Simulation summary

Compound, Space group, Functional, Remark, Excess enthalpy over a mechanical mixture of Immm SnBi₂Se₃ and Immm SnBi₂S₃ [meV/atom]
SnBi2SeS2, Immm, SCAN, doubtful: it includes the strain energy of another functional's geometry, 11.33